compound; system; functional; remark; ΔE_diss(0 K) [eV]
the gas-phase dissociation ScCp2H⁺ (rearranged) → ScCp2 + H⁺; -; ωB97M-V//ωB97X-D3(BJ); not checked against measurements; 9.31
gas-phase dissociation Ge(Me-amd)2⁺ → Ge(Me-amd)⁺ + Me-amd; Me-amd: N,N'-dimethylacetamidinato; ωB97M-V//ωB97X-D3(BJ); not checked against measurements; 2.30
gas-phase dissociation Se(NEt2)(OH)⁻ → Se(NEt2)⁻ + OH; -; ωB97M-V//ωB97X-D3(BJ); not checked against measurements; 1.33
gas-phase dissociation ScH(OiPr)2⁻ → Sc(OiPr)2 + H⁻; -; ωB97M-V//ωB97X-D3(BJ); not checked against measurements; 2.71
gas-phase dissociation Hf(OMe)4(py)⁺ → Hf(OMe)4⁺ + pyridine; py: pyridine; ωB97M-V//ωB97X-D3(BJ); not checked against measurements; 1.88
gas-phase dissociation AsMe2(OiPr)⁺ → AsMe2⁺ + OiPr; -; ωB97M-V//ωB97X-D3(BJ); not checked against measurements; 2.88